We ran MS1 on a neutral missing Te atom (site 1 of 6) in rhombohedral Zn7SeTe6 in R3m (42-atom supercell, referenced to the pure elements) (remark: doubtful: it includes the strain energy of another functional's geometry) and found that its formation energy is 3.17 eV.
We ran rev-vdW-DF2 on a neutral missing Ca atom in hexagonal ordered Ba0.5Ca0.5GaSi in P6_3/mmc (36-atom supercell, referenced to the pure elements) (remark: doubtful: it includes the strain energy of another functional's geometry) and found that its formation energy is 2.41 eV.
We ran r²SCAN on a neutral Mn-on-Sr antisite in Sr2MnS2F2 in P-4m2 (28-atom cell, from the pure elements) (remark: doubtful: it includes the strain energy of another functional's geometry) and found that its formation energy is 3.98 eV.
We ran GGA-PBEsol on neutral Zn on the Ag site in rhombohedral Zn2AgBa in R3m (32-atom supercell, referenced to the pure elements) and found that its formation energy is 0.04 eV.
We ran GGA-PBEsol on a neutral missing Sn atom (site 1 of 2) in monoclinic SnGe5 in Cm (36-atom supercell, Ge-rich conditions) and found that its formation energy is 2.28 eV.
We ran MACE-MPA-0 (machine-learned potential) on a neutral missing Ni atom (6-fold site) in orthorhombic CuNi3La in Imma (30-atom supercell, referenced to the pure elements) and found that its formation energy is 0.96 eV.
We ran HSE on a neutral C interstitial defect in tetragonal SnYMg2N in P4/mmm (30-atom supercell, referenced to the pure elements) (remark: doubtful: it includes the strain energy of another functional's geometry) and found that its formation energy is 2.68 eV.
When a neutral O interstitial defect in rhombohedral Al2Ti5C2N in R-3m (40-atom supercell, referenced to the pure elements) is calculated with HSE (remark: doubtful: it includes the strain energy of another functional's geometry), the formation energy is -3.62 eV.